Computed values

We ran DFT (r2SCAN) on TmIr3B2 (P6/mmm) and found that its stiffness coefficient c11 is 482 GPa, its stiffness coefficient c12 is 135 GPa, its stiffness coefficient c13 is 209 GPa, its stiffness coefficient c33 is 360 GPa and its stiffness coefficient c44 is 138 GPa.